| crystal | system | method | remark | transition-state energy relative to that on the clean surface, both referenced to the gas phase [eV] |
|---|---|---|---|---|
| reaction Ru(hfac)2(CO)2* → Ru(hfac)(CO)2* + hfac* on Ru(0001) precovered with 5.0 H per nm² | 1.59 nm² cell, hfac: hexafluoroacetylacetonate | r2SCAN+rVV10//rev-vdW-DF2 | the same calculation in rev-vdW-DF2 missed its lab check on clean surfaces' barriers; the search may have missed a lower arrangement of the layer; the clean surface was searched harder than the layer; DFT didn't follow the whole path; the clean surface's value is doubtful; it binds differently on the clean surface | -0.19 |
| the reaction H2O* + Cl* → HCl* + OH* on Mo(110) precovered with 5.3 Cl per nm² | 1.12 nm² cell | r2SCAN+rVV10//rev-vdW-DF2 | the same calculation in rev-vdW-DF2 missed its lab check on clean surfaces' barriers; the saddle has no imaginary mode on a rigid slab; the layer rearranges into a higher form than its reference, and a lower one may exist; the clean surface's value is doubtful | 0.41 |